Simulation summary

ωB97M-V/SMD//B3LYP-D4 with no outer waters run on [MnO3(OH)]⁻(aq), tetrahedral, doublet finished: IAO net charge q(Mn) = 1.53 e, IAO atomic charge averaged over the oxo O atoms = -0.70 e, sum of IAO atomic charges over the OH ligand = -0.43 e, most positive H atomic charge (IAO) = 0.410 e, Mn spin population = 0.87
ωB97M-V/SMD//B3LYP-D4 with no outer waters run on [Mn(C3H4N2)(OH)(H2O)4]+ (solvent: water), distorted octahedral, sextet, ligand bound by 1 ring N, protonated at ring N; ligand, in any protonation state: imidazole finished: IAO net charge q(Mn) = 1.43 e, intrinsic atomic orbital charge on the imidazole ligand = 0.13 e, sum of IAO atomic charges over the OH ligand = -0.73 e, mean net charge per inner-sphere water molecule in the intrinsic atomic orbital basis = 0.04 e, most positive H atomic charge (IAO) = 0.433 e, Mn spin population = 4.80
ωB97M-V/SMD//B3LYP-D4 with no outer waters run on aqueous [Mn(NH3)6]²⁺, octahedral, sextet finished: IAO net charge q(Mn) = 1.41 e, IAO fragment charge averaged over the NH3 ligands = 0.10 e, most positive H atomic charge (IAO) = 0.324 e, Mn spin population = 4.80
ωB97M-V/SMD//B3LYP-D4 with no outer waters run on [Mn(C4H4O6)(H2O)3] in aqueous solution, octahedral, sextet, ligand bound by 1 alcohol OH and 2 carboxyl O, protonated at alcohol O and coordinated alcohol O; ligand, in any protonation state: L-tartrate finished: IAO net charge q(Mn) = 1.45 e, intrinsic atomic orbital charge on the L-tartrate ligand = -1.70 e, mean net charge per inner-sphere water molecule in the intrinsic atomic orbital basis = 0.08 e, most positive H atomic charge (IAO) = 0.436 e, Mn spin population = 4.79
ωB97M-V/SMD//B3LYP-D4 with no outer waters run on aqueous [MnF2(H2O)4], octahedral, sextet finished: IAO net charge q(Mn) = 1.45 e, IAO atomic charge averaged over the F ligands = -0.85 e, mean net charge per inner-sphere water molecule in the intrinsic atomic orbital basis = 0.06 e, most positive H atomic charge (IAO) = 0.426 e, Mn spin population = 4.79
ωB97M-V/SMD//B3LYP-D4 with no outer waters run on aqueous-phase [Mn(C2H7NO)(H2O)4]2+, octahedral, sextet, ligand bound by 1 alcohol OH and 1 amine N, protonated at coordinated alcohol O; ligand, in any protonation state: ethanolamine finished: IAO net charge q(Mn) = 1.46 e, intrinsic atomic orbital charge on the ethanolamine ligand = 0.20 e, mean net charge per inner-sphere water molecule in the intrinsic atomic orbital basis = 0.09 e, most positive H atomic charge (IAO) = 0.436 e, Mn spin population = 4.81
ωB97M-V/SMD//B3LYP-D4 with no outer waters run on [MnF(H2O)5]+ (solvent: water), octahedral, S = 5/2 finished: IAO net charge q(Mn) = 1.46 e, IAO atomic charge of the fluorine ligand = -0.84 e, mean net charge per inner-sphere water molecule in the intrinsic atomic orbital basis = 0.07 e, most positive H atomic charge (IAO) = 0.431 e, Mn spin population = 4.79
ωB97M-V/SMD//B3LYP-D4 with no outer waters run on [Mn(OH)3(H2O)3] in aqueous solution, octahedral coordination, spin multiplicity 5 finished: IAO net charge q(Mn) = 1.65 e, mean net charge per inner-sphere water molecule in the intrinsic atomic orbital basis = 0.08 e, ⟨q_IAO⟩ of the OH ligands = -0.63 e, most positive H atomic charge (IAO) = 0.437 e, Mn spin population = 3.86
ωB97M-V/SMD//B3LYP-D4 with no outer waters run on aqueous [MnF4]²⁻, tetrahedral, sextet finished: IAO net charge q(Mn) = 1.45 e, IAO atomic charge averaged over the F ligands = -0.86 e, Mn spin population = 4.75
ωB97M-V/SMD//B3LYP-D4 with no outer waters run on aqueous-phase [Mn(NH3)5(H2O)]2+, octahedral, S = 5/2 finished: IAO net charge q(Mn) = 1.41 e, IAO fragment charge averaged over the NH3 ligands = 0.10 e, sum of IAO atomic charges over the coordinated water molecule = 0.06 e, most positive H atomic charge (IAO) = 0.425 e, Mn spin population = 4.80